Computed values

Calculations on Ni3Fe2V (space group P4/mmm, no. 123) ((001) biaxial strain, ε = +2.4%) with v2-sregTM yield a density of electronic states g(E) within roughly 0.2 eV on either side of the Fermi level of 0.731 states/eV per atom, a spin polarization near EF of -19.37 % and a largest local magnetic moment (spin contribution) of 2.664 Bohr magnetons.
With BEEF-vdW, we obtain for Al4NAs3 (space group Pmm2) a density of electronic states g(E) within roughly 0.2 eV on either side of the Fermi level of 0.029 states/eV per atom.
Calculations on PtSnHfTe6 (space group P3m1, no. 156) with HSE06+D3(BJ) yield a density of electronic states g(E) within roughly 0.2 eV on either side of the Fermi level of 0.193 states/eV per atom.
With WC, we obtain for Ti2C (space group P-3m1) a density of electronic states g(E) within roughly 0.2 eV on either side of the Fermi level of 0.798 states/eV per atom and an average Fermi velocity of 2.386 10⁵ m/s.
Calculations on B2 AlPt with vdW-DF2 yield a density of electronic states g(E) within roughly 0.2 eV on either side of the Fermi level of 0.344 states/eV per atom and an average Fermi velocity of 9.695 10⁵ m/s.
Calculations on CrNi6Sn (space group P4/mmm) with AM05 yield a density of electronic states g(E) within roughly 0.2 eV on either side of the Fermi level of 0.935 states/eV per atom, a spin polarization near EF of 63.21 % and a largest local magnetic moment (spin contribution) of 1.545 Bohr magnetons.
Calculations on Hg5Cu4Mn (space group P4/mmm, no. 123) with AM05 yield a density of electronic states g(E) within roughly 0.2 eV on either side of the Fermi level of 0.375 states/eV per atom, a spin polarization near EF of -23.49 % and a largest local magnetic moment (spin contribution) of 3.880 Bohr magnetons.
Calculations on Zr2N (space group I4_1/amd, no. 141) with HISS yield a density of electronic states g(E) within roughly 0.2 eV on either side of the Fermi level of 0.316 states/eV per atom.